SG4 run on monoclinic Pt₂Pd (#12) finished: density of states within about 0.2 eV of the Fermi level = 1.846 states/eV per atom
BEEF-vdW run on tetragonal Bi₂Zn₂Ba (#139), uniaxial strain ∥ [110]: +1% finished: volume = 30.1 Å³/atom
MACE-MPA-0 (machine-learned potential) run on tetragonal CrTi₄C₂N₃ (#107) (remark: not the ground state) finished: volume = 9.5 Å³/atom
r²SCAN run on tetragonal Cu₄CaSb₂ (#136) finished: computed band gap = 0.00 eV